{"formula": "Nb3AsP2", "sg": "Cm", "case": "Cm order with 25% unlike pairs", "xc": "DFT (LDA)", "remark": "doubtful: it includes the strain energy of another functional's geometry", "formation energy [eV per atom]": -1.00}
{"formula": "Sc₂GeSb₂S₇", "sg": "P3̄m1", "xc": "DFT (LDA)", "formation energy [eV per atom]": -1.03}